Simulation summary

Task: estimate the LAK on r²SCAN geometries result for a Ga atom (bonded to 4 O; 3.72 Å from the defect) at an O vacancy (charge 0; the missing O was bonded to 1 In and 2 Ga; nearest metals Ga at 1.6 Å, In at 2.2 Å, Ga at 3.1 Å, Ga at 3.7 Å and In at 3.8 Å) in a-In-Ga-O (cation ratio In:Ga = 1:1) (remark: such values missed their lab check; a learned potential made the glass).
Answer: gallium-71 quadrupolar coupling C_Q -22.7 MHz